DFT results

Task: estimate the ωB97M-V/SMD//B3LYP-D4 result for B–O hydrolysis by H2O(l) in borosilicate glass modeled as the B(OH)F–OSi(OH)3 cluster (extra explicit H2O: 3, medium: pure water, mechanism: associative) (remark: this method missed its lab check).
Answer: electronic part (gas phase) of the Gibbs activation barrier at 25 °C -22.9 kJ mol⁻¹, continuum solvation term of the activation Gibbs energy ΔG‡ at 25 °C -7.0 kJ mol⁻¹, contribution of the zero-point energy change to the free energy of activation at 25 °C 9.7 kJ mol⁻¹, thermal enthalpy contribution to ΔG‡ at 25 °C -3.7 kJ mol⁻¹ and ΔG‡ − ΔH‡ at 25 °C (entropic term, −TΔS‡) 53.0 kJ mol⁻¹

Task: estimate the ωB97M-V/SMD//B3LYP-D4 result for the aqueous cleavage of the Al-N bond of [Al(OH)3-NH2]⁻ (a cluster model of AlN in an alkali) by F⁻ (3 additional explicit water molecules, 1 M etchant, pathway in which the metal first binds the incoming group) (remark: this method missed its lab check; continuum solvation is poor at so high a charge; the metal has fewer neighbors than in many solids, so may react far more easily than its film; the metal may hold too few waters; ωB97M-V's barriers on metals are below measured ones).
Answer: electronic part (gas phase) of the Gibbs activation barrier at 25 °C 80.8 kJ mol⁻¹, continuum solvation term of the activation Gibbs energy ΔG‡ at 25 °C -41.2 kJ mol⁻¹, contribution of the zero-point energy change to the free energy of activation at 25 °C -3.9 kJ mol⁻¹, thermal enthalpy contribution to ΔG‡ at 25 °C -0.5 kJ mol⁻¹ and ΔG‡ − ΔH‡ at 25 °C (entropic term, −TΔS‡) 3.5 kJ mol⁻¹

Task: estimate the ωB97M-V/SMD//B3LYP-D4 result for V–O bond cleavage in VO(OH)2-OVO(OH)2 (a cluster model of V2O5) by H2O2 in aqueous solution with the reagent's O–O bond left intact (3 additional explicit water molecules, 1 M etchant, pathway in which the metal first binds the incoming group) (remark: this method missed its lab check; the metal has fewer neighbors than in many solids, so may react far more easily than its film; the metal may hold too few waters; ωB97M-V's barriers on metals are below measured ones; forms with a further bridge, which can be much lower, were left out).
Answer: electronic part (gas phase) of the Gibbs activation barrier at 25 °C -43.3 kJ mol⁻¹, continuum solvation term of the activation Gibbs energy ΔG‡ at 25 °C 18.9 kJ mol⁻¹, contribution of the zero-point energy change to the free energy of activation at 25 °C 12.0 kJ mol⁻¹, thermal enthalpy contribution to ΔG‡ at 25 °C -4.3 kJ mol⁻¹ and ΔG‡ − ΔH‡ at 25 °C (entropic term, −TΔS‡) 64.6 kJ mol⁻¹

Task: estimate the ωB97M-V/SMD//B3LYP-D4 result for the aqueous cleavage of the Si-N bond of Si(NHSiH3)2(OH)-NHSiH3 (a cluster model of silicon nitride) by water (helped by NH4⁺) (1 M etchant, 3 more waters treated explicitly, associative channel) (remark: this method missed its lab check; ωB97M-V's Si-N barriers are far below those from measured etch rates).
Answer: electronic part (gas phase) of the Gibbs activation barrier at 25 °C -43.2 kJ mol⁻¹, continuum solvation term of the activation Gibbs energy ΔG‡ at 25 °C 67.3 kJ mol⁻¹, contribution of the zero-point energy change to the free energy of activation at 25 °C 6.2 kJ mol⁻¹, thermal enthalpy contribution to ΔG‡ at 25 °C 0.5 kJ mol⁻¹ and ΔG‡ − ΔH‡ at 25 °C (entropic term, −TΔS‡) 54.1 kJ mol⁻¹

Q: What does ωB97M-V/SMD//B3LYP-D4 give for the aqueous oxidation of the Si-Si bond of SiH2(OH)-SiH2BH3⁻ (a cluster model of boron-doped silicon) by H2O2 (stepwise oxidation mechanism, 3 additional explicit waters, etchant concentration 1 mol/L) (remark: this method missed its lab check)?
A: The electronic part (gas phase) of the Gibbs activation barrier at 25 °C is 30.3 kJ mol⁻¹, the continuum solvation term of the activation Gibbs energy ΔG‡ at 25 °C is 36.4 kJ mol⁻¹, the contribution of the zero-point energy change to the free energy of activation at 25 °C is 3.1 kJ mol⁻¹, the thermal enthalpy contribution to ΔG‡ at 25 °C is -2.8 kJ mol⁻¹ and the ΔG‡ − ΔH‡ at 25 °C (entropic term, −TΔS‡) is 57.4 kJ mol⁻¹.

Q: What does ωB97M-V/SMD//B3LYP-D4 give for aqueous-phase rupture of the Si–O linkage by the HF/H3O⁺ pair in zirconium silicate modeled as the cluster Si(OH)3-OZr(OH)3 (reactants plus 3 explicit H2O, preformed etchant complex conc. 1 M, associative mechanism) (remark: this method missed its lab check; the metal has fewer neighbors than in many solids, so may react far more easily than its film; the metal may hold too few waters; forms with a further bridge, which can be much lower, were left out)?
A: The electronic part (gas phase) of the Gibbs activation barrier at 25 °C is -25.8 kJ mol⁻¹, the continuum solvation term of the activation Gibbs energy ΔG‡ at 25 °C is 77.3 kJ mol⁻¹, the contribution of the zero-point energy change to the free energy of activation at 25 °C is -5.9 kJ mol⁻¹, the thermal enthalpy contribution to ΔG‡ at 25 °C is -3.0 kJ mol⁻¹ and the ΔG‡ − ΔH‡ at 25 °C (entropic term, −TΔS‡) is 5.9 kJ mol⁻¹.

Q: What does ωB97M-V/SMD//B3LYP-D4 give for aqueous-phase rupture of the Si–O linkage in Si(OH)F2-OSi(OH)3, a cluster mimicking SiO2, by HF2⁻ in the presence of NH4⁺ (reactants plus 3 explicit H2O, preformed etchant complex conc. 1 M, associative mechanism) (remark: this method missed its lab check)?
A: The electronic part (gas phase) of the Gibbs activation barrier at 25 °C is 43.6 kJ mol⁻¹, the continuum solvation term of the activation Gibbs energy ΔG‡ at 25 °C is -14.4 kJ mol⁻¹, the contribution of the zero-point energy change to the free energy of activation at 25 °C is 0.8 kJ mol⁻¹, the thermal enthalpy contribution to ΔG‡ at 25 °C is -4.8 kJ mol⁻¹ and the ΔG‡ − ΔH‡ at 25 °C (entropic term, −TΔS‡) is 10.9 kJ mol⁻¹.

Task: estimate the ωB97M-V/SMD//B3LYP-D4 result for Hf–O bond scission in Hf(OH)2F-OHf(OH)3, a molecular model of HfO2, via acidic hydrolysis with H3O⁺ in water (hydrolysis in 1 M etchant with 3 extra explicit solvent waters) (remark: this method missed its lab check; the metal has fewer neighbors than in many solids, so may react far more easily than its film; the metal may hold too few waters; ωB97M-V's barriers on metals are below measured ones; forms with a further bridge, which can be much lower, were left out).
Answer: electronic part (gas phase) of the Gibbs activation barrier at 25 °C 22.0 kJ mol⁻¹, continuum solvation term of the activation Gibbs energy ΔG‡ at 25 °C 38.7 kJ mol⁻¹, contribution of the zero-point energy change to the free energy of activation at 25 °C 0.6 kJ mol⁻¹, thermal enthalpy contribution to ΔG‡ at 25 °C -5.1 kJ mol⁻¹ and ΔG‡ − ΔH‡ at 25 °C (entropic term, −TΔS‡) 9.9 kJ mol⁻¹

Q: What does ωB97M-V/SMD//B3LYP-D4 give for Si–Si bond scission by OH⁻ in water for the silicon model cluster Si(OH)2F–SiH3 (1 M etchant, 3 more waters treated explicitly, associative channel) (remark: this method missed its lab check)?
A: The electronic part (gas phase) of the Gibbs activation barrier at 25 °C is 45.7 kJ mol⁻¹, the continuum solvation term of the activation Gibbs energy ΔG‡ at 25 °C is 3.7 kJ mol⁻¹, the contribution of the zero-point energy change to the free energy of activation at 25 °C is -5.2 kJ mol⁻¹, the thermal enthalpy contribution to ΔG‡ at 25 °C is -3.0 kJ mol⁻¹ and the ΔG‡ − ΔH‡ at 25 °C (entropic term, −TΔS‡) is 5.7 kJ mol⁻¹.

Task: estimate the ωB97M-V/SMD//B3LYP-D4 result for the wet-etch step in which HF and H3O⁺ in water jointly break the Ga-O bond of the Ga2O3 cluster model Ga(OH)2(H2O)-OGa(OH)2(H2O) (with 3 extra waters treated explicitly, 1 mol L⁻¹ preassembled etchant, metal first coordinates the incoming group) (remark: this method missed its lab check; the metal has fewer neighbors than in many solids, so may react far more easily than its film; the metal may hold too few waters; ωB97M-V's barriers on metals are below measured ones; forms with a further bridge, which can be much lower, were left out).
Answer: electronic part (gas phase) of the Gibbs activation barrier at 25 °C 83.1 kJ mol⁻¹, continuum solvation term of the activation Gibbs energy ΔG‡ at 25 °C -30.7 kJ mol⁻¹, contribution of the zero-point energy change to the free energy of activation at 25 °C -2.1 kJ mol⁻¹, thermal enthalpy contribution to ΔG‡ at 25 °C -1.9 kJ mol⁻¹ and ΔG‡ − ΔH‡ at 25 °C (entropic term, −TΔS‡) 2.7 kJ mol⁻¹

Task: estimate the ωB97M-V/SMD//B3LYP-D4 result for the aqueous cleavage of the Si-O bond of Si(CH=CH2)(OH)2-OSiH3 (a cluster model of a low-k film or a silane's monolayer) by HF with H3O⁺ (reactants plus 3 explicit H2O, preformed etchant complex conc. 1 M, associative mechanism) (remark: this method missed its lab check).
Answer: electronic part (gas phase) of the Gibbs activation barrier at 25 °C -2.7 kJ mol⁻¹, continuum solvation term of the activation Gibbs energy ΔG‡ at 25 °C -13.1 kJ mol⁻¹, contribution of the zero-point energy change to the free energy of activation at 25 °C 18.6 kJ mol⁻¹, thermal enthalpy contribution to ΔG‡ at 25 °C -2.7 kJ mol⁻¹ and ΔG‡ − ΔH‡ at 25 °C (entropic term, −TΔS‡) 61.3 kJ mol⁻¹

Task: estimate the ωB97M-V/SMD//B3LYP-D4 result for the aqueous cleavage of the Sn-O bond of Sn(OH)3-OSn(OH)2CH3 (a cluster model of a tin-oxo resist) by acid hydrolysis with H3O⁺ (hydrolysis in 1 M etchant with 3 extra explicit solvent waters) (remark: this method missed its lab check; the metal has fewer neighbors than in many solids, so may react far more easily than its film; the metal may hold too few waters; ωB97M-V's barriers on metals are below measured ones; forms with a further bridge, which can be much lower, were left out).
Answer: electronic part (gas phase) of the Gibbs activation barrier at 25 °C 19.4 kJ mol⁻¹, continuum solvation term of the activation Gibbs energy ΔG‡ at 25 °C 43.1 kJ mol⁻¹, contribution of the zero-point energy change to the free energy of activation at 25 °C -1.8 kJ mol⁻¹, thermal enthalpy contribution to ΔG‡ at 25 °C -0.8 kJ mol⁻¹ and ΔG‡ − ΔH‡ at 25 °C (entropic term, −TΔS‡) 0.2 kJ mol⁻¹

Q: What does ωB97M-V/SMD//B3LYP-D4 give for the wet-etch step in which HF and H3O⁺ in water jointly break the Si-Ge bond of the SiGe cluster model Si(GeH3)(OH)2-GeH3 (reactants plus 3 explicit H2O, preformed etchant complex conc. 1 M, associative mechanism) (remark: this method missed its lab check; ωB97M-V's barriers for Ge and SiGe are far above those from measured etch rates)?
A: The electronic part (gas phase) of the Gibbs activation barrier at 25 °C is 86.6 kJ mol⁻¹, the continuum solvation term of the activation Gibbs energy ΔG‡ at 25 °C is -92.0 kJ mol⁻¹, the contribution of the zero-point energy change to the free energy of activation at 25 °C is 19.2 kJ mol⁻¹, the thermal enthalpy contribution to ΔG‡ at 25 °C is -1.6 kJ mol⁻¹ and the ΔG‡ − ΔH‡ at 25 °C (entropic term, −TΔS‡) is 57.7 kJ mol⁻¹.

Task: estimate the ωB97M-V/SMD//B3LYP-D4 result for the aqueous cleavage of the Si-N bond of Si(NH2)2F-NHSiH3 (a cluster model of silicon nitride) by HO2⁻ (keeping its O-O bond) (1 M etchant, 3 more waters treated explicitly, associative channel) (remark: this method missed its lab check; probably overstates the barrier, as another protonated group would leave first; ωB97M-V's Si-N barriers are far below those from measured etch rates).
Answer: electronic part (gas phase) of the Gibbs activation barrier at 25 °C 13.1 kJ mol⁻¹, continuum solvation term of the activation Gibbs energy ΔG‡ at 25 °C 39.5 kJ mol⁻¹, contribution of the zero-point energy change to the free energy of activation at 25 °C -7.5 kJ mol⁻¹, thermal enthalpy contribution to ΔG‡ at 25 °C -1.1 kJ mol⁻¹ and ΔG‡ − ΔH‡ at 25 °C (entropic term, −TΔS‡) 2.3 kJ mol⁻¹

Q: What does ωB97M-V/SMD//B3LYP-D4 give for the Si(GeH3)2(OH)-SiH3/F⁻ etch reaction (SiGe cluster model, Si-Si bond breaking, aqueous) (1 M etchant, 3 more waters treated explicitly, associative channel) (remark: this method missed its lab check)?
A: The electronic part (gas phase) of the Gibbs activation barrier at 25 °C is -82.7 kJ mol⁻¹, the continuum solvation term of the activation Gibbs energy ΔG‡ at 25 °C is 89.1 kJ mol⁻¹, the contribution of the zero-point energy change to the free energy of activation at 25 °C is 4.5 kJ mol⁻¹, the thermal enthalpy contribution to ΔG‡ at 25 °C is -1.1 kJ mol⁻¹ and the ΔG‡ − ΔH‡ at 25 °C (entropic term, −TΔS‡) is 57.2 kJ mol⁻¹.

Q: What does ωB97M-V/SMD//B3LYP-D4 give for the aqueous cleavage of the Sb-O bond of Sb(OH)2-OSb(OH)2 (a cluster model of the native oxide of a III-V compound of Sb) by HF with H3O⁺ (3 further explicit waters, etchant at 1 mol/L, its parts already together, associative path) (remark: this method missed its lab check; rough, as its top isn't a saddle)?
A: The electronic part (gas phase) of the Gibbs activation barrier at 25 °C is -35.7 kJ mol⁻¹, the continuum solvation term of the activation Gibbs energy ΔG‡ at 25 °C is -13.2 kJ mol⁻¹, the contribution of the zero-point energy change to the free energy of activation at 25 °C is 12.8 kJ mol⁻¹, the thermal enthalpy contribution to ΔG‡ at 25 °C is 2.2 kJ mol⁻¹ and the ΔG‡ − ΔH‡ at 25 °C (entropic term, −TΔS‡) is 52.1 kJ mol⁻¹.

Q: What does ωB97M-V/SMD//B3LYP-D4 give for Si-H bond cleavage in Si(GeH3)2(SiH3)-H (SiGe cluster model) by aqueous HF (1 M etchant, 3 more waters treated explicitly, associative channel) (remark: this method missed its lab check)?
A: The electronic part (gas phase) of the Gibbs activation barrier at 25 °C is 82.5 kJ mol⁻¹, the continuum solvation term of the activation Gibbs energy ΔG‡ at 25 °C is -32.6 kJ mol⁻¹, the contribution of the zero-point energy change to the free energy of activation at 25 °C is -7.7 kJ mol⁻¹, the thermal enthalpy contribution to ΔG‡ at 25 °C is 3.3 kJ mol⁻¹ and the ΔG‡ − ΔH‡ at 25 °C (entropic term, −TΔS‡) is 44.1 kJ mol⁻¹.

Q: What does ωB97M-V/SMD//B3LYP-D4 give for the HF-assisted hydrolysis of the Si–F bond in Si(OH)2F-F in aqueous solution (1 M etchant, 3 more waters treated explicitly, associative channel) (remark: this method missed its lab check)?
A: The electronic part (gas phase) of the Gibbs activation barrier at 25 °C is 45.2 kJ mol⁻¹, the continuum solvation term of the activation Gibbs energy ΔG‡ at 25 °C is -41.4 kJ mol⁻¹, the contribution of the zero-point energy change to the free energy of activation at 25 °C is 1.3 kJ mol⁻¹, the thermal enthalpy contribution to ΔG‡ at 25 °C is -1.7 kJ mol⁻¹ and the ΔG‡ − ΔH‡ at 25 °C (entropic term, −TΔS‡) is 53.9 kJ mol⁻¹.

Task: estimate the ωB97M-V/SMD//B3LYP-D4 result for H2F3⁻-mediated Si–N bond breaking in the Si(NH2)3-NHSiH3 cluster model of silicon nitride in water (1 M etchant, 3 more waters treated explicitly, associative channel) (remark: this method missed its lab check; probably overstates the barrier, as another protonated group would leave first; ωB97M-V's Si-N barriers are far below those from measured etch rates).
Answer: electronic part (gas phase) of the Gibbs activation barrier at 25 °C 45.3 kJ mol⁻¹, continuum solvation term of the activation Gibbs energy ΔG‡ at 25 °C -11.2 kJ mol⁻¹, contribution of the zero-point energy change to the free energy of activation at 25 °C -1.2 kJ mol⁻¹, thermal enthalpy contribution to ΔG‡ at 25 °C -4.4 kJ mol⁻¹ and ΔG‡ − ΔH‡ at 25 °C (entropic term, −TΔS‡) 10.6 kJ mol⁻¹

Task: estimate the ωB97M-V/SMD//B3LYP-D4 result for Si–O bond cleavage in the silicon oxynitride cluster model Si(NH2)(OH)2-OSiH3 by F⁻ in aqueous solution (1 M etchant, 3 more waters treated explicitly, associative channel) (remark: this method missed its lab check).
Answer: electronic part (gas phase) of the Gibbs activation barrier at 25 °C -101.4 kJ mol⁻¹, continuum solvation term of the activation Gibbs energy ΔG‡ at 25 °C 84.5 kJ mol⁻¹, contribution of the zero-point energy change to the free energy of activation at 25 °C 14.6 kJ mol⁻¹, thermal enthalpy contribution to ΔG‡ at 25 °C -6.1 kJ mol⁻¹ and ΔG‡ − ΔH‡ at 25 °C (entropic term, −TΔS‡) 69.4 kJ mol⁻¹

Task: estimate the ωB97M-V/SMD//B3LYP-D4 result for aqueous-phase Si–O bond cleavage by H2O, aided by H3PO4, in the SiO_xN_y model cluster Si(OSiH3)2(NH2)-OSiH3 (1 M etchant, 3 more waters treated explicitly, associative channel) (remark: this method missed its lab check).
Answer: electronic part (gas phase) of the Gibbs activation barrier at 25 °C -53.6 kJ mol⁻¹, continuum solvation term of the activation Gibbs energy ΔG‡ at 25 °C 4.2 kJ mol⁻¹, contribution of the zero-point energy change to the free energy of activation at 25 °C 19.0 kJ mol⁻¹, thermal enthalpy contribution to ΔG‡ at 25 °C -2.1 kJ mol⁻¹ and ΔG‡ − ΔH‡ at 25 °C (entropic term, −TΔS‡) 63.1 kJ mol⁻¹

Task: estimate the ωB97M-V/SMD//B3LYP-D4 result for HBr-mediated Ga–P bond scission in the GaP model cluster GaCl2(H2O)-PH2 in water (with 3 extra waters treated explicitly, 1 mol L⁻¹ preassembled etchant, metal first coordinates the incoming group) (remark: this method missed its lab check; the metal has fewer neighbors than in many solids, so may react far more easily than its film; the metal may hold too few waters; ωB97M-V's barriers on metals are below measured ones).
Answer: electronic part (gas phase) of the Gibbs activation barrier at 25 °C -93.5 kJ mol⁻¹, continuum solvation term of the activation Gibbs energy ΔG‡ at 25 °C 90.5 kJ mol⁻¹, contribution of the zero-point energy change to the free energy of activation at 25 °C -6.4 kJ mol⁻¹, thermal enthalpy contribution to ΔG‡ at 25 °C 1.7 kJ mol⁻¹ and ΔG‡ − ΔH‡ at 25 °C (entropic term, −TΔS‡) 50.7 kJ mol⁻¹

Q: What does ωB97M-V/SMD//B3LYP-D4 give for HF-mediated Ge–O bond scission in the GeO2 model cluster GeF3-OGe(OH)3 in water (1 M etchant, 3 more waters treated explicitly, associative channel) (remark: this method missed its lab check)?
A: The electronic part (gas phase) of the Gibbs activation barrier at 25 °C is -24.3 kJ mol⁻¹, the continuum solvation term of the activation Gibbs energy ΔG‡ at 25 °C is 56.8 kJ mol⁻¹, the contribution of the zero-point energy change to the free energy of activation at 25 °C is -0.3 kJ mol⁻¹, the thermal enthalpy contribution to ΔG‡ at 25 °C is -1.5 kJ mol⁻¹ and the ΔG‡ − ΔH‡ at 25 °C (entropic term, −TΔS‡) is 2.1 kJ mol⁻¹.

Task: estimate the ωB97M-V/SMD//B3LYP-D4 result for rupture of the silicon–carbon bond of the low-k organosilicate model compound Si(OH)3-CH3 by the OH⁻ anion in an aqueous medium (1 M etchant, 3 more waters treated explicitly, associative channel) (remark: this method missed its lab check).
Answer: electronic part (gas phase) of the Gibbs activation barrier at 25 °C -33.1 kJ mol⁻¹, continuum solvation term of the activation Gibbs energy ΔG‡ at 25 °C 87.5 kJ mol⁻¹, contribution of the zero-point energy change to the free energy of activation at 25 °C 13.5 kJ mol⁻¹, thermal enthalpy contribution to ΔG‡ at 25 °C -3.6 kJ mol⁻¹ and ΔG‡ − ΔH‡ at 25 °C (entropic term, −TΔS‡) 59.4 kJ mol⁻¹

Q: What does ωB97M-V/SMD//B3LYP-D4 give for HF-induced cleavage of the Si–H bond in a Si(OSiH3)2(SiH3)-H cluster representing native silicon oxide in water (1 M etchant, 3 more waters treated explicitly, associative channel) (remark: this method missed its lab check)?
A: The electronic part (gas phase) of the Gibbs activation barrier at 25 °C is 15.2 kJ mol⁻¹, the continuum solvation term of the activation Gibbs energy ΔG‡ at 25 °C is 3.4 kJ mol⁻¹, the contribution of the zero-point energy change to the free energy of activation at 25 °C is 2.8 kJ mol⁻¹, the thermal enthalpy contribution to ΔG‡ at 25 °C is -2.5 kJ mol⁻¹ and the ΔG‡ − ΔH‡ at 25 °C (entropic term, −TΔS‡) is 58.5 kJ mol⁻¹.

Task: estimate the ωB97M-V/SMD//B3LYP-D4 result for the reaction in which peracetic acid oxidizes the Si–Ge bond of the SiGe model cluster Si(GeH3)2F–GeH3 in water (stepwise oxidation mechanism, 3 additional explicit waters, etchant concentration 1 mol/L) (remark: this method missed its lab check; ωB97M-V's barriers for Ge and SiGe are far above those from measured etch rates).
Answer: electronic part (gas phase) of the Gibbs activation barrier at 25 °C 67.5 kJ mol⁻¹, continuum solvation term of the activation Gibbs energy ΔG‡ at 25 °C -43.5 kJ mol⁻¹, contribution of the zero-point energy change to the free energy of activation at 25 °C -0.9 kJ mol⁻¹, thermal enthalpy contribution to ΔG‡ at 25 °C -0.9 kJ mol⁻¹ and ΔG‡ − ΔH‡ at 25 °C (entropic term, −TΔS‡) 58.4 kJ mol⁻¹

Task: estimate the ωB97M-V/SMD//B3LYP-D4 result for Si-Si scission by HF(aq) (Si model cluster: SiH2F-SiH3) (1 M etchant, 3 more waters treated explicitly, associative channel) (remark: this method missed its lab check).
Answer: electronic part (gas phase) of the Gibbs activation barrier at 25 °C 93.8 kJ mol⁻¹, continuum solvation term of the activation Gibbs energy ΔG‡ at 25 °C -56.2 kJ mol⁻¹, contribution of the zero-point energy change to the free energy of activation at 25 °C 2.3 kJ mol⁻¹, thermal enthalpy contribution to ΔG‡ at 25 °C 2.3 kJ mol⁻¹ and ΔG‡ − ΔH‡ at 25 °C (entropic term, −TΔS‡) 41.5 kJ mol⁻¹

Q: What does ωB97M-V/SMD//B3LYP-D4 give for the aqueous cleavage of the Si-Ge bond of SiHF2-GeH3 (a cluster model of SiGe) by OH⁻ (3 further explicit waters, etchant at 1 mol/L, associative path) (remark: this method missed its lab check; rough, as its top isn't a saddle; ωB97M-V's barriers for Ge and SiGe are far above those from measured etch rates)?
A: The electronic part (gas phase) of the Gibbs activation barrier at 25 °C is -60.0 kJ mol⁻¹, the continuum solvation term of the activation Gibbs energy ΔG‡ at 25 °C is 35.3 kJ mol⁻¹, the contribution of the zero-point energy change to the free energy of activation at 25 °C is 7.2 kJ mol⁻¹, the thermal enthalpy contribution to ΔG‡ at 25 °C is -1.5 kJ mol⁻¹ and the ΔG‡ − ΔH‡ at 25 °C (entropic term, −TΔS‡) is 56.4 kJ mol⁻¹.

Q: What does ωB97M-V/SMD//B3LYP-D4 give for the aqueous cleavage of the Si-C bond of SiF-CH2 at a corner of the cage Si4(CH2)6, whose other corners bear H (a cluster model of SiC) by acid hydrolysis with H3O⁺ (3 additional explicit water molecules, 1 M etchant, direct pathway without adduct formation) (remark: this method missed its lab check; probably too high, as the hydronium must stay beside the bond)?
A: The electronic part (gas phase) of the Gibbs activation barrier at 25 °C is 68.2 kJ mol⁻¹, the continuum solvation term of the activation Gibbs energy ΔG‡ at 25 °C is 65.6 kJ mol⁻¹, the contribution of the zero-point energy change to the free energy of activation at 25 °C is -2.0 kJ mol⁻¹, the thermal enthalpy contribution to ΔG‡ at 25 °C is 5.6 kJ mol⁻¹ and the ΔG‡ − ΔH‡ at 25 °C (entropic term, −TΔS‡) is 41.5 kJ mol⁻¹.

Q: What does ωB97M-V/SMD//B3LYP-D4 give for aqueous H2O2 oxidation of the Ge–H bond in the SiGe model cluster Ge(SiH3)3–H (oxidation in a single elementary step, 1 molar etchant, 3 more waters included explicitly) (remark: this method missed its lab check; B3LYP-D4 and ωB97M-V disagree, so the saddle may be misplaced; probably too high, as this functional overestimates saddles with a long O-O bond; ωB97M-V's barriers for Ge and SiGe are far above those from measured etch rates)?
A: The electronic part (gas phase) of the Gibbs activation barrier at 25 °C is 79.3 kJ mol⁻¹, the continuum solvation term of the activation Gibbs energy ΔG‡ at 25 °C is 39.3 kJ mol⁻¹, the contribution of the zero-point energy change to the free energy of activation at 25 °C is -6.8 kJ mol⁻¹, the thermal enthalpy contribution to ΔG‡ at 25 °C is 1.8 kJ mol⁻¹ and the ΔG‡ − ΔH‡ at 25 °C (entropic term, −TΔS‡) is 48.0 kJ mol⁻¹.

Task: estimate the ωB97M-V/SMD//B3LYP-D4 result for Si–H bond cleavage in the silicon cluster model SiH(SiH3)2-H by OH⁻ in aqueous solution (1 further explicit water, etchant at 1 mol/L, associative path) (remark: this method missed its lab check; with so few waters the separated reactants lie too high, so the etchant seems too reactive).
Answer: electronic part (gas phase) of the Gibbs activation barrier at 25 °C -113.9 kJ mol⁻¹, continuum solvation term of the activation Gibbs energy ΔG‡ at 25 °C 113.7 kJ mol⁻¹, contribution of the zero-point energy change to the free energy of activation at 25 °C 1.4 kJ mol⁻¹, thermal enthalpy contribution to ΔG‡ at 25 °C -0.4 kJ mol⁻¹ and ΔG‡ − ΔH‡ at 25 °C (entropic term, −TΔS‡) 40.3 kJ mol⁻¹

Task: estimate the ωB97M-V/SMD//B3LYP-D4 result for the Si(NH2)F2-N(SiH3)2 + H2O reaction in aqueous solution (Si–N cleavage, silicon nitride cluster model) (extra explicit H2O: 3, medium: pure water, mechanism: associative) (remark: this method missed its lab check; probably overstates the barrier, as another protonated group would leave first; ωB97M-V's Si-N barriers are far below those from measured etch rates).
Answer: electronic part (gas phase) of the Gibbs activation barrier at 25 °C 57.4 kJ mol⁻¹, continuum solvation term of the activation Gibbs energy ΔG‡ at 25 °C -4.2 kJ mol⁻¹, contribution of the zero-point energy change to the free energy of activation at 25 °C -10.4 kJ mol⁻¹, thermal enthalpy contribution to ΔG‡ at 25 °C -6.5 kJ mol⁻¹ and ΔG‡ − ΔH‡ at 25 °C (entropic term, −TΔS‡) 15.0 kJ mol⁻¹